Crystal & Space group & Case & Theory & Remark & Result \\
\hline
TaWS2Se2 & P3m1 & - & DFT-LDA & - & electronic density of states near the Fermi level (within about 0.4 eV) 0.369 states/eV per atom \\
TiSnS$_2$Te$_2$ & P3m1, No. 156 & - & PBE+D3(BJ) & doubtful & electronic density of states near the Fermi level (within about 0.4 eV) 0.549 states/eV per atom \\
ordered W$_{0.5}$Mo$_{0.5}$N & P3m1, No. 156 & - & r²SCAN & - & electronic density of states near the Fermi level (within about 0.4 eV) 0.376 states/eV per atom \\
ZrSnTe4 & P-3m1 & - & PBE+D3(BJ) & - & electronic density of states near the Fermi level (within about 0.4 eV) 0.424 states/eV per atom \\
Mg1 Si1 Te3 & R3m & - & DFT-LDA & - & electronic density of states near the Fermi level (within about 0.4 eV) 0.521 states/eV per atom \\
δ-WN & P-6m2 & - & SCAN & - & electronic density of states near the Fermi level (within about 0.4 eV) 0.486 states/eV per atom \\
LaYRh$_6$B$_2$ & P4/mmm, No. 123 & - & GGA-PBE & doubtful & electronic density of states near the Fermi level (within about 0.4 eV) 0.567 states/eV per atom \\
HfWN2 & P-6m2 & - & GGA-PBEsol & - & electronic density of states near the Fermi level (within about 0.4 eV) 0.184 states/eV per atom \\
HfZrTiN$_3$ & I4mm, No. 107 & neutral vacant Hf site, 30-atom cell & GGA-PBEsol & - & electronic density of states near the Fermi level (within about 0.4 eV) 0.289 states/eV per atom \\
L12 Fe3Pt & Pm-3m & neutral Fe vacancy, 32-atom cell & GGA-PBEsol & - & electronic density of states near the Fermi level (within about 0.4 eV) 1.091 states/eV per atom; spin polarisation in the vicinity of the Fermi level -43.79 %; maximum atom-resolved spin moment 2.795 μ_B \\
HfZrN & Pmn2$_1$, No. 31 & neutral Hf-on-Zr antisite defect, 24-atom cell & r²SCAN & - & electronic density of states near the Fermi level (within about 0.4 eV) 0.410 states/eV per atom \\
C15 CaAl$_2$ & - & Zn on the Al site, 1 in 16 & WC & - & electronic density of states near the Fermi level (within about 0.4 eV) 0.527 states/eV per atom \\
FeNiAs$_4$ & R$\bar{3}$m, No. 166 & - & LAK & - & electronic density of states near the Fermi level (within about 0.4 eV) 0.518 states/eV per atom \\
TiNbCo$_4$ & F$\bar{4}$3m, No. 216 & neutral vacant Ti site, 24-atom cell & GGA-PBE & - & electronic density of states near the Fermi level (within about 0.4 eV) 1.485 states/eV per atom; spin polarisation in the vicinity of the Fermi level -7.92 %; maximum atom-resolved spin moment 0.469 μ_B \\
ordered Si$_{1.5}$Ge$_{0.5}$C & I$\bar{4}$m2, No. 119 & B on the C site, 1 in 10 & GGA-PBEsol & - & electronic density of states near the Fermi level (within about 0.4 eV) 0.179 states/eV per atom \\
TiMoS$_2$Se$_2$ & P$\bar{6}$m2, No. 187 & - & DFT-LDA & - & electronic density of states near the Fermi level (within about 0.4 eV) 0.392 states/eV per atom \\